DFT results

Crystal	Space group	Case	Theory	Remark	Energy of substitution [eV]
Sc2CdSe4	I41/amd	Pb substituting for Sc, 1 in 8	DFT-r2SCAN	-	4.43
melilite-type MnSr2Ge2OS6	-	Cl atom occupying an O lattice site, 1 in every 4 substituted	rMS-RPBEl	not the ground state; doubtful: it includes the strain energy of another functional's geometry	3.42
Mg7Y3Ru intermetallic	#194	Ir atom occupying a Ru lattice site, 1 in every 4 substituted	DFT-r2SCAN	-	-1.14
HfZrMoRh intermetallic	#216	Ag atom occupying a Rh lattice site, 1 in every 8 substituted	MACE-MPA-0 (machine-learned potential)	-	1.95
Sr2TiOsO6 (strontium titanium osmium oxide)	#225	N atom occupying an O lattice site, 1 in every 18 substituted	SevenNet-l3i5 (machine-learned potential)	-	3.11
SnGe3Si10	R3m	In substituting for Si (site 7 of 10), 1 in 30	r2SCAN+SOC	doubtful: it includes the strain energy of another functional's geometry	0.89
Ti3Sn intermetallic	#139	Mg atom occupying a Ti lattice site (site 1 of 2), 1 in every 27 substituted	PET-OMat-S (machine-learned potential)	-	0.49
Cu2C3S3	P-1	Sn substituting for S (site 2 of 3), 1 in 12	DFT (LDA)	doubtful: it includes the strain energy of another functional's geometry	1.14
AuInTe2 (gold indium telluride)	#4	Sb atom occupying a Te lattice site (4-fold site), 1 in every 16 substituted	vdW-DF3-opt2	doubtful: it includes the strain energy of another functional's geometry	0.58
Sn3Ge2 (tin germanide)	#22	Al atom occupying a Sn lattice site (site 2 of 3), 1 in every 18 substituted	DFT (LDA)	doubtful: it includes the strain energy of another functional's geometry	0.11
Y8Ge5S	I-4	Sb substituting for Ge (site 2 of 2), 1 in 10	DFT-HSE06	-	-0.34
Al4GaAs2Sb3	#119	Cd atom occupying a Ga lattice site, 1 in every 5 substituted	r2SCAN+SOC	doubtful: it includes the strain energy of another functional's geometry	0.71
Sc3InN4	Cmmm	Zr substituting for Sc (site 3 of 3), 1 in 12	r2SCAN-L	doubtful: it includes the strain energy of another functional's geometry	0.40
Au3In4Bi3 intermetallic	#156	Zn atom occupying an Au lattice site (next to 3 Au and 4 In), 1 in every 9 substituted	MS-B86bl	doubtful: it includes the strain energy of another functional's geometry	0.24
In5N2PAs2	Cm	Sn substituting for As, 1 in 6	DFT-HSE06	-	1.82
Ti5PtZn2 intermetallic	#12	In atom occupying a Zn lattice site, 1 in every 8 substituted	TM	doubtful: it includes the strain energy of another functional's geometry	0.04
ScIn2N3 (scandium indium nitride)	#9	Mg atom occupying an In lattice site (site 2 of 2), 1 in every 12 substituted	DFT-PBEsol	-	0.17
chalcopyrite copper thiogallate	-	Re atom occupying a Ga lattice site, 1 in every 8 substituted	DFT-r2SCAN	doubtful: two programs disagree under PBEsol	3.07
BiLa6Sb3Te2	#2	Ba atom occupying a La lattice site (next to 1 Bi, 3 Sb and 2 Te), 1 in every 18 substituted	DFT-HSE06	-	0.38
α-PbO2	Pbcn	Zn substituting for Pb, 1 in 8	mBEEF	doubtful: it includes the strain energy of another functional's geometry	2.49
Bi3AgO4Br2	#38	Sn atom occupying a Bi lattice site (site 2 of 3), 1 in every 9 substituted	PET-OMat-S+D3(BJ) (machine-learned potential)	-	0.40
purple plague (gold dialuminide)	-	Ni atom occupying an Al lattice site, 1 in every 16 substituted	PET-OMat-S (machine-learned potential)	-	1.06
rutile VO2	P42/mnm	Sn substituting for V, 1 in 8	vdW-DF-cx	doubtful: it includes the strain energy of another functional's geometry	3.54
Ti4Ni4Ge3Si5	Pm	Pt substituting for Ni (site 1 of 4), 1 in 8	DFT-r2SCAN	-	-0.56
HfZrIr4Zn2 intermetallic	#123	Sc atom occupying a Zr lattice site, 1 in every 4 substituted	SOGGA	doubtful: it includes the strain energy of another functional's geometry	0.01
chalcopyrite-type zinc tin antimonide	-	Si atom occupying a Sn lattice site, 1 in every 8 substituted	MACE-MPA-0 (machine-learned potential)	-	0.40
Mg2C3	Pnnm	Ga substituting for Mg, 1 in 12	PET-OMat-S (machine-learned potential)	-	1.54
Hf6PtSe2 (hafnium platinum selenide)	#157	S atom occupying a Se lattice site, 1 in every 12 substituted	SevenNet-l3i5 (machine-learned potential)	-	-0.31
InGa7Te4S4	P3m1	As substituting for Te (site 2 of 4), 1 in 12	GAM	doubtful: it includes the strain energy of another functional's geometry	0.96
HfAg3S4	P-43m	Zr substituting for Hf, 1 in 4	MACE-MPA-0 (machine-learned potential)	-	0.05
Pt4PdNi3Ge8 (platinum palladium nickel germanide)	#8	Cu atom occupying a Ni lattice site (site 3 of 3), 1 in every 6 substituted	DFT-HSE06	-	1.12
cadmium(II) selenide	#225	Sb atom occupying a Se lattice site, 1 in every 27 substituted	mBEEF	doubtful: it includes the strain energy of another functional's geometry	1.96